First-principles data

Crystal  Symmetry  Case  Method  Result
monoclinic InAs2O6  P2_1/c  neutral missing oxygen atom (v_O), under oxygen-rich conditions  HSE06 hybrid DFT  defect formation enthalpy ΔHf 2.34 eV
orthorhombic LaPS  Pnma  -  r2SCAN+rVV10  enthalpy of formation -1.92 eV atom⁻¹
hexagonal Ti2Ge  P6_3/mmc  oxygen interstitial (O_i)  r2SCAN meta-GGA  Eb of one added O atom 2.84 eV; relaxation volume Ω_rel of an interstitial oxygen atom 11.7 Å^3; net spin moment change of the simulation cell after inserting one oxygen atom 1.04 Bohr magnetons
orthorhombic SrAl2O4  Pnma  (101) facet  r2SCAN meta-GGA  surface energy 1.28 J m-2
orthorhombic ScTi4N6  Cmcm  neutral missing nitrogen atom (v_N), under nitrogen-rich conditions  r2SCAN meta-GGA  defect formation enthalpy ΔHf 2.79 eV
SrRhAsF  P4/nmm  -  r2SCAN meta-GGA  atomic volume 18.4 Å³/atom
tetragonal HfNi10ZnAl8  I4/m  -  r2SCAN meta-GGA  enthalpy of formation -0.60 eV atom⁻¹
monoclinic Pr3Tm2Ru2  C2/c  -  r2SCAN meta-GGA  atomic volume 27.3 Å³/atom